NiSb2 on SiGe(110)
functional: r2SCAN with HSE06 band edges
remark: this method failed its lab check
electron barrier: 1.00 eV
hole barrier: 0.03 eV

interface between Y3Ag and a-Al2O3
functional: r2SCAN with HSE06 band edges
remark: a learned potential made the glass; doubtful
hole barrier: 4.86 eV

interface between Sn3Ta and a-ZrO2
functional: r2SCAN meta-GGA
remark: a learned potential made the glass; this method failed a lab check: effective work function on HfO₂
effective work function: 4.290 eV

CrI3(0001) grown on BaSiF6(11-20)
functional: r2SCAN+rVV10
work of separation: 0.20 J/m²
shortest distance across: 3.07 Å
interface dipole: -0.13 eV

Ir on InGaAs2(001)
functional: r2SCAN with HSE06 band edges
remark: this method failed a lab check: a barrier's change between two contacts on one III–V crystal; this method failed a lab check: a barrier's change between two nitrides or other such compounds on Si or Ge
electron barrier: -0.23 eV
hole barrier: 0.75 eV

ZnSTe (Te fraction 0.375)–Hg0.5Zn0.4375Mg0.0625S heterointerface on GaAs(001)
functional: HSE06 + SOC
electron barrier from the first layer into the second: -1.158 eV
hole barrier from the first layer into the second: 0.762 eV
calculated first layer's gap: 2.030 eV
calculated second layer's gap: 1.634 eV

Ru2Si on Si(110), with Pt segregated at the interface
functional: r2SCAN meta-GGA
interface energy: -0.63 J/m²

In2O3(100) grown on LuNbO4(010)
functional: r2SCAN+rVV10
work of separation: 1.34 J/m²
shortest distance across: 2.18 Å
interface dipole: 0.29 eV